Computed values

At the PBEsol level, B32 LiGa shows a frequency of the lowest Γ-point optical mode (negative values denote imaginary frequencies) of 175.9 1/cm.